First-principles data

r2SCAN+D3(BJ)+SOC run on ordered LiGaSe0.5Te1.5 [C2, No. 5] (remark: doubtful) finished: electron effective mass m* = 0.52 m₀
DFT-PBEsol run on ordered CuAlSTe0.5Se0.5 [P1, No. 1] finished: electron effective mass m* = 0.18 m₀
vdW-DF-cx run on TiSn2S3Se3 [P3m1] (remark: doubtful: the gap is so narrow that the bands may be inverted) finished: electron effective mass m* = 0.73 m₀
HSEsol run on Sr3AsIBr2 [P4/mmm, No. 123] finished: electron effective mass m* = 0.34 m₀